compound	space group	case	theory	electronic density of states near the Fermi level (within about 0.4 eV) [states/eV per atom]
In1 Li1 N4 Nb2	F222	-	r²SCAN	0.289
Pt2Si	Fmmm	neutral Si vacancy, under +1.2% of biaxial strain in the (110) plane, 24-atom cell	PBEsol	0.315
Cu1 O2 Sr1	Cmcm	-	PBE	0.168
TaWSi4	C2/m	-	PBE	0.251
Cd1 Pb1 Te2	R-3m	neutral Cd-on-Te antisite defect, 28 atoms per supercell	PBE	0.249
Ti4Ge3Si5	C2	Al substituting for Ge (site 2 of 3), 1 in 9	r²SCAN	0.362
MoO2	Fd-3m	-	BLYP	1.111
C54 TiGe2	Fddd	Ge-site Zn, substitution level 1/24	r²SCAN+D3(BJ)	0.382
C1 Si1	C2	-	GFN1-xTB (tight binding)	0.205
Hg2 La1	P6/mmm	(0001) biaxial strain, ε_∥ = -1%	WC	0.725
B2 C1 Ni2 Y1	I4/mmm	Ni-site Cu, 25% Cu-doped	PBEsol	0.448
C4 Ge1 Si3 Sn2	Cm	neutral Ge-on-Si antisite defect (site 2 of 3), 30 atoms per supercell	PBEsol	0.162